First-principles data

Compound	Method	Remark	Result
Ni2Ge(001) (Pnma) on a Sc2O2S(0001) (P63/mmc) substrate	r2SCAN+rVV10	this method failed a lab check: work of separation	work of separation 1.29 J/m²
Cmcm AgCuS(010) on Pm-3m BaSnO3(100)	r2SCAN+rVV10	-	work of separation 0.753 J/m²; shortest distance across the interface 2.27 Å; interface dipole 0.376 eV
Ir(111)/rock salt-type LiF(001)	r2SCAN+rVV10	this method failed a lab check: a work of adhesion's change between two substrates	work of separation 0.430 J/m²; Wad (capped at 2γ_metal) 0.427 J/m²; contact angle θ 149 deg
I41/a BaMoO4(101) on P63/mmc MoSe2(0001), fit 2	r2SCAN+rVV10	-	work of separation 0.289 J/m²; shortest distance across the interface 3.12 Å; interface dipole -0.285 eV
P6/mmm ScB2(10-11) on Pnma Rb2ZnCl4(010)	r2SCAN+rVV10	this method failed a lab check: work of separation	work of separation 0.678 J/m²
CuZn(110) on BaO-ended BaTiO3(001) (cubic perovskite structure)	r2SCAN+rVV10	this method failed a lab check: a work of adhesion's change between two substrates	work of separation 0.660 J/m²; Wad (capped at 2γ_metal) 0.658 J/m²; contact angle θ 126 deg
F-43m GaN(110) on C2/m Ga2O3(100)	r2SCAN+rVV10	-	work of separation 1.52 J/m²; shortest distance across the interface 1.98 Å; interface dipole 0.706 eV
Pb(111)/δ-MoN-type MoN(10−11)	r2SCAN+rVV10	-	work of separation 1.71 J/m²; Wad (capped at 2γ_metal) 0.931 J/m²; contact angle θ 0 deg; interfacial separation 2.27 Å
SrRuO3(101) (Pnma) on a Ba2NF(10-14) (R-3m) substrate	r2SCAN+rVV10	this method failed a lab check: work of separation	work of separation 3.56 J/m²
TbMg(100) (Pm-3m) on an IrP3(100) (Im-3) substrate	r2SCAN+rVV10	this method failed a lab check: work of separation	work of separation 4.30 J/m²
P63/mmc Ta4AlC3(0001) on C2/m Lu2Si2O7(110)	r2SCAN+rVV10	this method failed a lab check: work of separation	work of separation 1.62 J/m²
AlF3(01-12) (R-3c) on a SrF2(111) (Fm-3m) substrate	r2SCAN+rVV10	-	work of separation 0.738 J/m²; shortest distance across the interface 1.73 Å; interface dipole 1.91 eV
AlF3(10-14) (R-3c) on a CdSnAs2(110) (I-42d) substrate, coincidence cell 2	r2SCAN+rVV10	-	work of separation 0.560 J/m²; shortest distance across the interface 2.23 Å; interface dipole 2.27 eV
Fe(110) (Im-3m) on a Hf(0001) (P63/mmc) substrate, coincidence cell 2	r2SCAN+rVV10	-	work of separation 4.60 J/m²; shortest distance across the interface 2.52 Å; junction contact potential 0.329 eV
Ag(111) (Fm-3m) on a Si3N4(10-10) (P63/m) substrate, coincidence cell 3	r2SCAN+rVV10	this method failed a lab check: work of separation	work of separation 1.63 J/m²
MgB7(010) (Imma) on an InP(110) (F-43m) substrate	r2SCAN+rVV10	-	work of separation 2.45 J/m²; shortest distance across the interface 2.07 Å; interface dipole -0.973 eV
LiGa(110) (Fd-3m) on a HfO2(100) (P42/nmc) substrate	r2SCAN+rVV10	this method failed a lab check: work of separation	work of separation 1.48 J/m²
Fm-3m Ni(100) on Pca21 ZrO2(110), fit 2	r2SCAN+rVV10	this method failed a lab check: work of separation	work of separation 2.09 J/m²
InP(110) (F-43m) on a Li3NbO4(110) (I-43m) substrate	r2SCAN+rVV10	-	work of separation 0.556 J/m²; shortest distance across the interface 2.23 Å; interface dipole 1.01 eV
Ti(10-10) (P63/mmc) on a Sr4P2O(101) (I4/mmm) substrate	r2SCAN+rVV10	this method failed a lab check: work of separation	work of separation 1.87 J/m²
CaTe(100) (Fm-3m) on a Nd2O3(0001) (P-3m1) substrate	r2SCAN+rVV10	-	work of separation 0.902 J/m²; shortest distance across the interface 2.23 Å; interface dipole 0.246 eV
Fm-3m Ba2MgWO6(110) on Fd-3m Ge(110), fit 2	r2SCAN+rVV10	-	work of separation 1.15 J/m²; shortest distance across the interface 1.96 Å; interface dipole -1.81 eV
BeSe(110) (F-43m) on a MoSe2(0001) (P63/mmc) substrate	r2SCAN+rVV10	-	work of separation 0.233 J/m²; shortest distance across the interface 3.56 Å; interface dipole -0.0706 eV
TlBr(110) (Pm-3m) on a Si(100) (Fd-3m) substrate, coincidence cell 4	r2SCAN+rVV10	-	work of separation 0.758 J/m²; shortest distance across the interface 2.38 Å; interface dipole -0.836 eV